Simulation summary

formula & space group & method & remark & result \\
\hline
CuAu$_5$ & No. 123 & DFT-PBEsol & without LO-TO splitting & highest-frequency Γ mode without LO–TO splitting 200 cm-1 \\
TlK4CuO2S & P4/mmm & DFT-PBEsol & - & bulk modulus 29 GPa \\